{"formula": "Sr2OF2", "sg": "Cmmm", "xc": "HSE06@PBE", "calculated smallest direct gap [eV]": 4.730}
{"formula": "rhombohedral ZnSiN2 (zinc silicon nitride)", "sg": "R-3m", "case": "-1% equibiaxial strain in (0001)", "xc": "HSE06@PBE", "calculated smallest direct gap [eV]": 4.243}